First-principles data

| Compound | Symmetry | Theory | Remark | Energy of formation [eV/atom] |
|---|---|---|---|---|
| W₃VTe₈ | #187 | rev-vdW-DF2 | - | -0.10 |
| Rh3Au5 | I-4m2 | rMS-RPBEl | doubtful: it includes the strain energy of another functional's geometry | 0.16 |
| LiTiPt₆ | #123 | r²SCAN | - | -0.72 |
| Ta4V6GeSi | P-3m1 | WC | doubtful: it includes the strain energy of another functional's geometry | -0.31 |